Relaxed structures from a DFT study of the gas-phase protolysis Ir(acac)3 + CH3OH → Ir(CH3O)(acac)2 + Hacac; Hacac: acetylacetone (enol), acac: acetylacetonate

They can include metastable forms and fragments. Learned potentials proposed many of the starting structures.

A free molecule (11 C, 17 H, 1 Ir and 5 O atoms, singlet), relaxed in ωB97X-D3(BJ):
34
pbc="F F F"
Ir 0.96 0.586 -0.119
C -1.783 -1.875 -2.289
H -2.742 -1.661 -2.779
H -1.928 -2.643 -1.515
H -1.079 -2.283 -3.029
C -1.174 -0.646 -1.658
O -0.082 -0.875 -1.042
C -1.815 0.595 -1.799
H -2.755 0.595 -2.351
C -1.362 1.844 -1.334
C -2.188 3.077 -1.604
H -2.484 3.524 -0.643
H -3.087 2.86 -2.196
H -1.569 3.817 -2.134
O -0.287 2.07 -0.693
C 3.005 -2.747 1.6
H 2.73 -3.442 2.404
H 3.182 -3.311 0.672
H 3.945 -2.236 1.857
C 1.939 -1.71 1.342
O 2.244 -0.86 0.452
C 0.739 -1.757 2.086
H 0.66 -2.554 2.825
C -0.348 -0.878 2.005
C -1.525 -1.059 2.932
H -1.414 -1.938 3.58
H -2.444 -1.157 2.333
H -1.633 -0.158 3.555
O -0.475 0.117 1.212
C 2.542 2.993 -0.753
H 3.024 3.615 0.021
H 3.163 3.038 -1.665
H 1.546 3.406 -0.974
O 2.495 1.656 -0.299

The reactants' complex (16 C, 25 H, 1 Ir and 7 O atoms, singlet), relaxed in ωB97X-D3(BJ):
49
pbc="F F F"
Ir -0.469 0.238 -0.191
C 3.052 2.375 0.914
H 3.581 3.226 0.464
H 2.752 2.622 1.943
H 3.727 1.505 0.958
C 1.84 1.965 0.12
O 1.092 1.123 0.715
C 1.64 2.489 -1.17
H 2.374 3.215 -1.516
C 0.592 2.184 -2.057
C 0.523 2.891 -3.389
H 0.498 2.14 -4.194
H -0.419 3.458 -3.441
H 1.368 3.573 -3.547
O -0.349 1.348 -1.866
C -1.156 -1.719 3.544
H -1.76 -1.452 4.421
H -1.486 -2.693 3.153
H -0.102 -1.826 3.844
C -1.246 -0.688 2.445
O -0.579 -0.987 1.403
C -2.019 0.469 2.641
H -2.528 0.556 3.6
C -2.21 1.526 1.731
C -3.096 2.684 2.12
H -3.508 2.577 3.131
H -2.515 3.617 2.057
H -3.92 2.762 1.394
O -1.706 1.628 0.568
C -3.307 -2.23 -2.222
H -3.198 -3.15 -2.81
H -3.779 -1.452 -2.843
H -3.974 -2.415 -1.366
C -1.985 -1.709 -1.713
O -2.08 -0.669 -0.992
C -0.799 -2.388 -2.063
H -0.915 -3.273 -2.689
C 0.512 -2.052 -1.701
C 1.666 -2.896 -2.181
H 2.282 -2.296 -2.869
H 2.305 -3.16 -1.325
H 1.331 -3.805 -2.696
O 0.862 -1.055 -0.98
C 2.886 -1.466 1.788
H 3.769 -1.703 2.402
H 2.337 -0.63 2.257
H 2.219 -2.348 1.78
O 3.344 -1.133 0.488
H 2.556 -0.977 -0.057
